Calculated properties

| Formula | Symmetry | System | Functional | Remark | Result |
|---|---|---|---|---|---|
| NiAgCu3 | R3m | - | TASK | - | net moment 0.10 μB per atom |
| tellurium disulfide | C2 | - | RPA@r²SCAN | - | energy of formation -0.04 eV per atom |
| SrCaNI | P-3m1 | - | MS2 | doubtful: it includes the strain energy of another functional's geometry | energy of formation -1.22 eV per atom |
| RbHgScF6 | P312 | +2.4% uniaxial strain along [11-20] | r2SCAN | - | lowest optical phonon at the zone centre (negative if imaginary) 43.17 cm⁻¹; mean electronic relative permittivity 2.146; long-wavelength refractive index (mean over directions) 1.465 |
| Mg4ZnO5 | Immm | under biaxial strain of -1% in the (010) plane | PBEsol | - | lowest optical phonon at the zone centre (negative if imaginary) 146.6 cm⁻¹; mean lattice thermal conductivity at 300 K 20.12 W/(m K); mean lattice thermal conductivity at 300 K with a single isotope of each element 20.95 W/(m K) |
| VAu7 | Fm-3m | - | HSE06 | - | theoretical band gap 0.00 eV |
| W4TaN5 | P-6m2 | - | vdW-DF-C09 | - | density of states within about 0.2 eV of the Fermi level 0.421 states/eV per atom |
| Mo8CuAg | P-1 | - | HSE06 | - | volume 15.3 Å³ per atom |
| Cd2ZnS2Te | Imm2 | - | HSE06 | - | energy of formation -0.71 eV per atom |
| rock-salt scandium monosulphide | - | -0.75% strain applied along the [001] axis | LAK | - | density of states within about 0.2 eV of the Fermi level 0.530 states/eV per atom; mean Fermi velocity 7.345 10⁵ m/s; energy relative to the unstrained cell 1.105 meV/atom; uniaxial stress, positive in tension -1.913 GPa |
| Rh3IrAl4 | P4/mmm | - | optB88-vdW | - | energy of formation -1.04 eV per atom |
| L21 AuAgZn2 | - | lattice fixed to that of ScAgZn2 | rSCAN | - | density of states within about 0.2 eV of the Fermi level 0.236 states/eV per atom; mean Fermi velocity 14.67 10⁵ m/s |